According to LAK with a full core hole on r2SCAN geometries, an O atom (neighbours Zn at 2.01 Å (which has 4 O), Zn at 2.10 Å (4 O), In at 2.13 Å (4 O), In at 2.28 Å (6 O); 2.85 Å from the defect) at an O vacancy (charge 0; the missing O was bonded to 1 In, 1 Ga and 2 Zn; nearest metals Ga at 1.6 Å, Zn at 1.8 Å, In at 2.2 Å, Zn at 2.6 Å and Ga at 3.5 Å) in underdense amorphous InGaZnO4 of density 5.53 g/cm³ (remark: such values missed their lab check; a learned potential made the glass) has an E_onset(with defect) − E_onset(without defect) for the same atom's O K-edge absorption of -0.31 eV and an O K-edge XAS spectral centroid relative to that of the same atom in the absence of the defect of -0.06 eV.